formula	symmetry	case	expt.	method	remark	result
(10-10)-oriented ZrTiN2 surface	R-3m, #166	thickness t = 5.3 Å	-	LDA	-	surface energy 3.17 J/m²
B2 CsI	-	neutral cesium self-interstitial, 32-atom supercell	-	PBE+D3(BJ)	doubtful: the moment doesn't fit the electron count, so bands are partly filled on this k-mesh	net spin moment of the cell 0.750 μB; largest spin moment on one atom 0.198 μB
Nb2P2SeS	Imm2, #44	-	-	PET-MAD-S 1.6 (machine-learned potential)	-	volume 16.9 Å³ per atom
(111)-oriented Cu2O surface	Pn-3m, #224	thickness t = 7.3 Å	bulk Cu2O (Pn-3m): band gap 2.17 eV (0 K, direct)	AM05	-	calculated band gap 0.67 eV
Hf4Al2CN	P-3m1, #164	neutral hafnium-site vacancy (next to 3 N), 32-site supercell, all Δμ = 0 relative to the elemental phases	-	PBEsol	-	defect formation energy 3.57 eV
Ni11Ge2Te4	P4mm, #99	-	-	PBE+D3(BJ)	-	lattice constant a 3.665 Å; lattice constant c 18.78 Å
MgTiO3	-	neutral Ti-on-Mg antisite in a sheet, 30-atom cell	-	PBEsol	doubtful	work function 2.45 eV
(100)-oriented Ga2AlP3 surface	Imm2, #44	thickness t = 11.7 Å	-	PBE	-	ionization potential 5.47 eV
Sn2SiGeO8	Immm, #71	-	-	PBEsol	-	lattice constant a 6.019 Å; lattice constant b 6.367 Å; lattice constant c 6.491 Å
InGaSSe	Cm	sheet, 1 layer	-	PBE+D3(BJ)	-	cleavage energy 0.30 J/m²
InGa3N4	P3m1	neutral N vacancy (site 3 of 4), 32-atom cell	-	PBEsol	-	mean outward shift of the defect site's first shell of neighbours -0.029 Å; largest shift of a host atom 0.139 Å
Na2CO3	C2/m	-	-	PBE	doubtful	hole mass (harmonic mean over directions) 3.055 m_e
FePtNi	P3m1, #156	-	-	SevenNet-l3i5 (machine-learned potential)	-	volume 12.6 Å³ per atom
(110)-oriented Fe2CoNi surface	P4/mmm, #123	thickness t = 4.1 Å	-	BLYP	doubtful: the cells may differ in a second way, such as a distortion that only some of them made, so their differences needn't come from the stated change	density of states within about 0.2 eV of the Fermi level 0.727 states/eV per atom; spin polarisation near the Fermi level -61.21 %
HfTaPtSe6	Cm	sheet, 1 layer	-	LDA	doubtful	density of states within about 0.2 eV of the Fermi level 0.430 states/eV per atom
wurtzite AlN	P6_3mc, #186	neutral aluminum-site vacancy, supercell size: 36 atoms, chemical potential limit: Al-rich	-	PBE	-	defect formation energy 9.09 eV
Cd3Se2S	Cc, #9	-	-	PBEsol	-	hole mass (harmonic mean over directions) 0.178 m_e; highest zone-centre vibration of the computed cell 273.6 cm⁻¹; energy of mixing from CdSe and CdS in the F-43m structure 2.726 meV/atom
Ru9Rh	P-6m2, #187	palladium incorporated on the ruthenium sublattice (site 4 of 5), Pd doping level: 2.78%	-	LAK	-	density of states within about 0.4 eV of the Fermi level 0.882 states/eV per atom
AlTaO4	C2/m, #12	nitrogen incorporated on the oxygen sublattice (site 1 of 4), sublattice concentration 1/24	-	r2SCAN	doubtful: it includes the strain energy of another functional's geometry	substitution energy 5.15 eV
WMoSe2Te2	Pm	sheet, 1 layer	-	PBE0@PBE	-	calculated smallest direct gap 2.397 eV
Cu3VSe2S2	Cmm2, #35	-	-	PBE	-	volume 21.2 Å³ per atom
GeSi5N8	Pm, #6	oxygen incorporated on the nitrogen sublattice (site 7 of 8), sublattice concentration 1/16	-	PBEsol	-	lattice constant a 7.694 Å; lattice constant b 2.947 Å; lattice constant c 7.737 Å; mean distance from the doped site to its 3 nearest neighbours 1.821 Å; change in volume per atom 1.136 %
(010)-oriented TiNbSiGe surface	Cm, #8	thickness t = 3.6 Å	-	PBE	-	mean distance to the nearest neighbour 2.556 Å; distance between the film's outermost nuclei 2.112 Å; shortest distance between two atoms 2.540 Å
YScAlN3	P3m1	(11-20) surface, 4.7 Å film	-	LDA	-	surface energy 2.74 J/m²
Ta3NbP4	C2, #5	-	-	PET-MAD-S 1.6+D3(BJ) (machine-learned potential)	-	shear modulus (Hill average) 103.1 GPa; Young's modulus (Hill average) 258.3 GPa; highest zone-centre vibration of the computed cell 396.3 cm⁻¹; energy of mixing from NbP and TaP in the I41md structure -0.774 meV/atom
Zn2GaAl3O8	R-3m, #166	nitrogen incorporated on the oxygen sublattice (next to 2 Al, 1 Ga and 1 Zn), sublattice concentration 1/16	-	LDA	-	net spin moment of the cell 1 μB; largest spin moment on one atom 0.607 μB
InTe	-	2D form	-	PBE	-	lattice constant a 4.383 Å; height between the outermost atoms 5.594 Å
ZrTiInN	P-6m2	(11-20) surface, 4.8 Å film	-	PBE	-	surface energy 1.56 J/m²
(110)-oriented CoNiAl2 surface	P4/mmm, #123	thickness t = 8.0 Å	-	PBEsol	doubtful	density of states within about 0.2 eV of the Fermi level 0.623 states/eV per atom
(110)-oriented β-Y2Si2O7 surface	-	thickness t = 5.4 Å	-	r2SCAN	-	ionization potential 6.32 eV
Zr5C2N3	R-3m, #166	hafnium incorporated on the zirconium sublattice (site 3 of 3), Hf doping level: 20%	-	RPBE	-	density of states within about 0.4 eV of the Fermi level 0.251 states/eV per atom
Hf3NbN4	Pm-3m, #221	molybdenum incorporated on the hafnium sublattice, sublattice concentration 1/12	-	PBE	-	density of states within about 0.4 eV of the Fermi level 0.390 states/eV per atom